ordered SnS0.5Se0.5 (Pmc21), isolated sheet, 3-layer stack
functional: r2SCAN+rVV10
remark: doubtful
IP: 4.6 eV

InSb3S2Te4 (P1), isolated sheet, 2-layer stack
functional: r2SCAN+D3(BJ)
remark: doubtful
IP: 5.4 eV

CuCs5As2 (10-10) (R-3m), 5.3 Å thin film
functional: DFT-r2SCAN
IP: 1.5 eV

CaCu2S2 (P-3m1), (11-20) surface, 15.4 Å film
functional: DFT-HSE06
IP: 4.6 eV